Calculated properties

formula; method; remark; result
P63mc AlN(10-10) on R-3c Al2O3(01-12); r2SCAN+rVV10 with HSE06 band edges; -; "valence band offset (AlN relative to Al2O3) 1.44 eV; conduction band offset (AlN relative to Al2O3) -1.11 eV"
Sn(100) on TaNi3(100); r2SCAN+rVV10; -; "separation work 2.73 J/m^2; minimum interfacial distance 2.51 Å; ΔΦ (Sn relative to TaNi3) -0.841 eV"
Ag2O(100) on a BaMg2Bi2(10-11) substrate; r2SCAN+rVV10 with HSE06 band edges; -; "valence band offset (Ag2O relative to BaMg2Bi2) -1.31 eV; conduction band offset (Ag2O relative to BaMg2Bi2) -0.850 eV"
Ti2AlN(10-10) on WC(10-10); r2SCAN+rVV10; -; "separation work 3.03 J/m^2; minimum interfacial distance 2.05 Å; ΔΦ (Ti2AlN relative to WC) -1.39 eV"
Zn0.4375Cd0.5625Se/CdS0.125Se0.875 on Zn0.5Cd0.5Se(001); HSE06 + spin-orbit coupling; -; "conduction band offset (CdS0.125Se0.875 relative to Zn0.4375Cd0.5625Se) -0.281 eV; valence band offset (Zn0.4375Cd0.5625Se relative to CdS0.125Se0.875) -0.0226 eV; calculated band gap of Zn0.4375Cd0.5625Se 1.68 eV; calculated band gap of CdS0.125Se0.875 1.38 eV"
Pt(110)/Ag3AsS3(11-20); r2SCAN+rVV10 with HSE06 band edges; this method failed a lab check: a barrier's change between two metals on one substrate; "electron injection barrier 1.50 eV; hole injection barrier 0.274 eV"
Ti(0001) on ScAlO3(110); r2SCAN+rVV10; -; "minimum interfacial distance 1.92 Å; interface dipole Δ 0.619 eV"
YZn(100) on Sb2S3(100); r2SCAN+rVV10; -; "minimum interfacial distance 2.53 Å; interface dipole Δ -1.38 eV"
Nb2AlC(10-10) on NbTe4(110); r2SCAN+rVV10; -; "separation work 1.19 J/m^2; minimum interfacial distance 2.61 Å; ΔΦ (Nb2AlC relative to NbTe4) 0.171 eV"
δ-NbN(100) on Ar(111); r2SCAN+rVV10; this method failed a lab check: work of separation; separation work 0.241 J/m^2
hexagonal BN(0001) on MgS(100); r2SCAN+rVV10; -; "separation work 0.324 J/m^2; minimum interfacial distance 3.47 Å; interface dipole Δ -0.238 eV"
GaP0.4375Sb0.5625/AlP0.375Sb0.625 heterojunction (substrate: InP(110)); HSE06 + spin-orbit coupling; -; "conduction band offset (AlP0.375Sb0.625 relative to GaP0.4375Sb0.5625) 0.0671 eV; valence band offset (GaP0.4375Sb0.5625 relative to AlP0.375Sb0.625) 0.392 eV; calculated band gap of GaP0.4375Sb0.5625 0.915 eV; calculated band gap of AlP0.375Sb0.625 1.37 eV"